## amorphous 4:2:3 indium-gallium-zinc oxide, H atom (of a hydroxyl; nearest O at 0.981 and 2.02 Å; its O has Ga at 1.90 Å (which has 5 O), Zn at 1.96 Å (4 O)) at interstitial H (charge -1; as a hydroxyl; nearest metals Zn at 2.4 Å, Ga at 2.5 Å, Zn at 3.0 Å, In at 3.2 Å and Ga at 3.3 Å)
LAK on r²SCAN geometries results
remark: such values missed their lab check, which had only other elements; a learned potential made the glass; it may ionize in a larger cell; metals trap two of the electrons, and in HSE06 such forms are almost never as stable as charge +1; includes a lasting rearrangement of the glass
²H QCC (C_Q): 0.248 MHz
electric field gradient asymmetry parameter: 0.08

## clean Ru(0001) surface, reaction BuPO3H2 → C4H10O3P* + H* (by C-H scission; BuPO3H2 = butylphosphonic acid), slab cell with a surface area of 1.01 nm²
r²SCAN+rVV10 results
remark: crowded by its periodic images
transition-state Bader charge of the reacting Ru atom: 0.00 e
transition-state Bader charge of the reacting C atom: -0.88 e
transition-state Bader charge of the reacting H atom: 0.01 e